Simulation summary

We ran r2SCAN on neutral carbon in an interstitial position (C_i) in CoNi2Si6 [Immm, no. 71] (36-atom supercell, referenced to the pure elements) (remark: doubtful: it includes the strain energy of another functional's geometry) and found that its formation enthalpy is 4.25 eV.
When substitutional platinum on the copper site (Pt_Cu) (site 1 of 2) in famatinite (Cu3SbS4) (on 1 of 12 sublattice sites) is calculated with r2SCAN, the a-axis length is 5.369 Å, the cell parameter along the c axis is 10.86 Å, the ⟨d⟩ from the doped site to its 4 NNs is 2.330 Å and the per-atom volume change ΔV/V0 is 1.094 %.